Crystal; Space group; Case; Method; Remark; Result
amorphous ZrO2 with one added Na atom; -; charge state +1, averaged over cells; r2SCAN; a learned potential made the glass; "Q_Bader(Na) at the saddle point of the migration path 0.84 e; total spin moment at the transition state (TS) of the hop 0 μ_B; Na nearest-neighbor distance at the top of the migration barrier 2.03 angstrom; deformation energy of the glass at the diffusion transition state 1.95 eV"
CdTe; F-43m, no. 216; Na_Cd at the (111) CTB, rotation-type twin, total supercell charge -1; r2SCAN; -; "Bader charge of Na at the site nearest the fault plane 0.82 e; d_NN(Na), site closest to fault plane 2.953 angstrom; net atomic charge of Na from Bader analysis, far from the fault 0.82 e; d_NN(Na) far from the fault 2.951 angstrom"